{"compound": "Mg4IrRhSn2", "space_group": "P-6m2", "method": "HSEsol", "density of states within about 0.4 eV of the Fermi energy [states/eV per atom]": 0.325}
{"compound": "Zr2InN MAX phase", "method": "r2SCAN+SOC", "density of states within about 0.4 eV of the Fermi energy [states/eV per atom]": 0.387}
{"compound": "La2CoPdC", "space_group": "P4/mmm", "method": "HSE06", "density of states within about 0.4 eV of the Fermi energy [states/eV per atom]": 0.410}
{"compound": "NiAu2In", "space_group": "P4/mmm", "system": "Pt dopant on an Au site, 1 in 16", "method": "HSE06", "density of states within about 0.4 eV of the Fermi energy [states/eV per atom]": 0.351}
{"compound": "ScHfSb", "space_group": "P4/nmm", "system": "W dopant on a Sc site, 1 in 8", "method": "vdW-DF2", "density of states within about 0.4 eV of the Fermi energy [states/eV per atom]": 0.872}
{"compound": "Sr2NiPt3SiGe3", "space_group": "P-4m2", "method": "PBEsol", "density of states within about 0.4 eV of the Fermi energy [states/eV per atom]": 0.523, "excess enthalpy over a mechanical mixture of P-4m2 Sr2NiPt3Si4 and P-4m2 Sr2NiPt3Ge4 [meV per atom]": 1.869}
{"compound": "Na3HgF6", "space_group": "R3", "system": "neutral Na vacancy defect (site 1 of 3), 30-atom cell", "method": "HSE06", "remark": "doubtful: the average over energy may be far from the value at the Fermi level itself, and can even change the other way", "density of states within about 0.4 eV of the Fermi energy [states/eV per atom]": 0.547}
{"compound": "Ti6PtIn", "space_group": "Pm-3", "method": "HSE06", "density of states within about 0.4 eV of the Fermi energy [states/eV per atom]": 0.640}
{"compound": "Sr6Zn5Al", "space_group": "P2/m", "method": "PBEsol", "density of states within about 0.4 eV of the Fermi energy [states/eV per atom]": 0.675}
{"compound": "Ti2TaB6", "space_group": "P-31m", "method": "PBEsol", "density of states within about 0.4 eV of the Fermi energy [states/eV per atom]": 0.215}
{"compound": "Ta2W2SSe7", "space_group": "Pm", "method": "r2SCAN+rVV10", "density of states within about 0.4 eV of the Fermi energy [states/eV per atom]": 0.440}
{"compound": "Ni3ZnAl2", "space_group": "P4/mmm", "system": "Pb dopant on an Al site, 1 in 8", "method": "PBEsol", "density of states within about 0.4 eV of the Fermi energy [states/eV per atom]": 0.504}
{"compound": "CaNi2O5", "space_group": "Cmcm", "method": "r2SCAN+rVV10", "remark": "not the ground state", "density of states within about 0.4 eV of the Fermi energy [states/eV per atom]": 0.277, "spin polarization near E_F [%]": -2.96, "maximum spin magnetic moment on a single atom [Bohr magnetons]": 1.105}
{"compound": "Mg5CdGa2", "space_group": "Amm2", "method": "PBEsol", "density of states within about 0.4 eV of the Fermi energy [states/eV per atom]": 0.336}
{"compound": "Ti4CrAlN2", "space_group": "P-6m2", "system": "neutral antisite Cr on the Al sublattice, 32-atom cell", "method": "r2SCAN", "density of states within about 0.4 eV of the Fermi energy [states/eV per atom]": 0.578, "spin polarization near E_F [%]": 14.22, "maximum spin magnetic moment on a single atom [Bohr magnetons]": 3.426}
{"compound": "Mg3Pt12Bi", "space_group": "P4/mmm", "method": "BLYP", "density of states within about 0.4 eV of the Fermi energy [states/eV per atom]": 0.676}
{"compound": "V6Cr7", "space_group": "R-3m", "system": "Zr dopant on a vanadium site (15-fold site), 1 in 24", "method": "PBEsol", "density of states within about 0.4 eV of the Fermi energy [states/eV per atom]": 1.074}
{"compound": "Pt3Ag3Te8", "space_group": "R-3m", "system": "neutral antisite Te on the Ag sublattice (6-fold site), 28-atom cell", "method": "HSE06", "density of states within about 0.4 eV of the Fermi energy [states/eV per atom]": 0.356}
{"compound": "Nb3WSe8", "space_group": "Cm", "method": "vdW-DF2", "density of states within about 0.4 eV of the Fermi energy [states/eV per atom]": 0.600}
{"compound": "In3Sn", "space_group": "Pm-3m", "system": "neutral antisite Sn on the In sublattice, 32-atom cell", "method": "HSEsol", "remark": "doubtful", "density of states within about 0.4 eV of the Fermi energy [states/eV per atom]": 0.468}
{"compound": "SrRh2O6", "space_group": "P-31m", "system": "neutral O vacancy, 27-atom cell", "method": "r2SCAN", "density of states within about 0.4 eV of the Fermi energy [states/eV per atom]": 0.431, "spin polarization near E_F [%]": -44.90, "net spin magnetic moment per cell [Bohr magnetons]": 9.989, "maximum spin magnetic moment on a single atom [Bohr magnetons]": 0.895}
{"compound": "Ti2Sn", "space_group": "I4/mmm", "system": "neutral interstitial O, 27-atom cell", "method": "PBEsol", "density of states within about 0.4 eV of the Fermi energy [states/eV per atom]": 0.906}
{"compound": "NbRh", "space_group": "P4/mmm", "system": "Co substituting for Nb, 1 in 16", "method": "EV93", "density of states within about 0.4 eV of the Fermi energy [states/eV per atom]": 0.824}
{"compound": "Ga2Al3O8", "space_group": "C2/m", "method": "LDA", "density of states within about 0.4 eV of the Fermi energy [states/eV per atom]": 0.388}
{"compound": "SrRh2B2N", "space_group": "I4/mmm", "system": "neutral N vacancy defect, 30-atom cell", "method": "HSE06", "density of states within about 0.4 eV of the Fermi energy [states/eV per atom]": 0.159}
{"compound": "Hf2V3Mo2", "space_group": "C2/m", "method": "r2SCAN", "density of states within about 0.4 eV of the Fermi energy [states/eV per atom]": 1.265}
{"compound": "Zr6CuBi2", "space_group": "P31m", "system": "As dopant on a Bi site, 1 in 6", "method": "r2SCAN+SOC", "density of states within about 0.4 eV of the Fermi energy [states/eV per atom]": 0.760}
{"compound": "Sc4Co3Zn", "space_group": "P4/mmm", "system": "Cd dopant on a Zn site, 1 in 4", "method": "r2SCAN+rVV10", "density of states within about 0.4 eV of the Fermi energy [states/eV per atom]": 0.492, "spin polarization near E_F [%]": 19.74, "maximum spin magnetic moment on a single atom [Bohr magnetons]": 1.234}
{"compound": "NbPd2Al3", "space_group": "P4/mmm", "method": "r2SCAN", "density of states within about 0.4 eV of the Fermi energy [states/eV per atom]": 0.337}
{"compound": "alpha-ThSi2-type LaGe2", "space_group": "I41/amd", "system": "Si substituting for Ge, 1 in 20", "method": "LDA", "density of states within about 0.4 eV of the Fermi energy [states/eV per atom]": 0.407}
{"compound": "YGa6Al", "space_group": "P4/mmm", "system": "neutral interstitial C, 64-atom cell", "method": "LDA", "density of states within about 0.4 eV of the Fermi energy [states/eV per atom]": 0.391}
{"compound": "YCoGa5", "space_group": "P4/mmm", "system": "Fe substituting for Co, 1 in 4", "method": "LDA", "density of states within about 0.4 eV of the Fermi energy [states/eV per atom]": 0.346}